DFT results

Hg₃PaSe₂F₆ (#12); HSE06 hybrid DFT; calculated energy band gap 0.85 eV
LaYSc₂Se₄ (#10); HSE06 hybrid DFT; calculated energy band gap 0.00 eV
LiMn₃F₇ (#63); r²SCAN+U; calculated energy band gap 3.86 eV
Sc₆SiSe₂S₃ (#12); r2SCAN meta-GGA; calculated energy band gap 0.00 eV